* SSn, two-dimensional structure: PBE+SOC electron effective mass m* 0.21 mₑ
* In2GaAlN4 in P3m1, at 3 GPa: DFT-PBE volume per atom 13 Å^3/atom
* beta-quartz GeO₂: DFT-PBE density ρ 3.445 g/cc, ⟨dNN⟩ 1.751 Å, lattice parameter a 5.421 Å, unit cell dimension c 5.944 Å, shortest distance between germanium and a neighbouring atom 1.751 Å; vs experiment: GeO2 (phase not stated): density = 4.228 g/cm³ (298 K)
* SrMg2F6 in P-3m1: revPBE+D3(BJ) calculated Eg 6.1 eV
* Ta3SbO10 in Pm, +2.25% uniaxial strain along [010]: HSE06@PBE calculated Eg 2.3 eV
* MoSe₂Te₂W in P3m1, trigonal: PBE+D3(BJ) ΔEf -0.4 eV atom⁻¹
* H2TeO4 in P212121, -0.75% biaxial strain in the (001) plane: rev-vdW-DF2 (remark: doubtful) reciprocal of the direction-averaged inverse hole effective mass 5.214 mₑ
* As₂In₃P in Imm2, orthorhombic: PET-OMAD-S (machine-learned potential) B0 56 GPa
* Sn3ZnO4, sheet, +4.5% biaxial strain in its plane: HSE06@PBE (remark: doubtful) ionization energy 5.8 eV
* cubic perovskite AlO₃Y: DFT-PBE B0 200 GPa; vs experiment: AlO3Y (Pnma): bulk modulus = 200.4 GPa
* ordered Al₀.₅Ga₀.₅Sb in P3m1, trigonal: DFT (LDA) volume per atom 28 Å^3/atom
* C₂CrHf in R-3m, rhombohedral: DFT (LDA) density of states within about 0.2 eV of the Fermi energy 0.500 states/eV per atom, mean magnitude of the group velocity on the Fermi surface 2.570 10⁵ m/s, maximum spin magnetic moment on a single atom 0.000 μ_B
* IP₂S₄Sc in P4/mmm, tetragonal, under 3 GPa pressure: DFT-r2SCAN ΔV/V -5.119 %
* BiCaMg₂P in P3m1, trigonal: HSE06@PBE calculated Eg 1.3 eV
* Co₃PdTe₄ in P2/m, monoclinic, -1.2% biaxial strain parallel to (100): DFT (LDA) (remark: doubtful) density of states within about 0.2 eV of the Fermi energy 0.957 states/eV per atom
* Li₃Mn₄NaO₈ in C2/m, monoclinic: PBE+U ΔEf -2.1 eV atom⁻¹